crystal  symmetry  system  functional  result
ScRbO2  R-3m  -  DD-PBE0  computed energy band gap 2.97 eV
TiMnRhGe  F-43m  +0.8% biaxial strain in the (001) plane  HISS  volume per atom 13.1 Å3/atom